Calculated properties

Calculations on NiTcF6 (R-3, no. 148) with r2SCAN+U yield an electron effective mass in the ab plane of 11 m_0 and an electron effective mass along [001] of 40 m_0. Calculations on OsBr5Cl (P-1) with HSE06 yield a calculated VBM–CBM gap of 0.71 eV. Calculations on Ca4AlSn8 (Pmm2, no. 25) with r2SCAN yield a density of 5.21 g cm⁻³. With r2SCAN+rVV10, we obtain for Tl2Ge3Br8 (C2/m, no. 12) a V/N of 33.2 A^3/atom. Calculations on TaNiAu (C2/m, no. 12) with r2SCAN yield a compression modulus of 213 GPa. Calculations on ScMgPd14 (P4/mmm, no. 123) with r2SCAN yield an unscreened plasma energy of the conduction electrons of 4.51 eV, an unscreened plasma energy (minimum over polarisation directions) of 3.93 eV, an energy of the lowest plasmon mode of 7.85 eV, a LSPR quality factor −ε′/ε″ (λ = 633 nm) of 0.48, a solar absorptivity of the opaque material of 32 % and a visible light transmittance of a 10 nm film of 24 %. Calculations on TlPdNpTe3 (P21/m, no. 11) with r2SCAN+rVV10 yield an occupation n_5f per Np atom of 4.1, a centre of gravity of the occupied Np 5f states with respect to the Fermi energy of -1.01 eV, an occupation n_5s per Te atom of 1.7, a centre of gravity of the occupied Te 5s states with respect to the Fermi energy of -10.97 eV, an occupation n_5p per Te atom of 4.2 and a centre of gravity of the occupied Te 5p states with respect to the Fermi energy of -2.48 eV. Calculations on CaCuP2 (Fmm2) with r2SCAN yield an E_f of -0.69 eV/atom.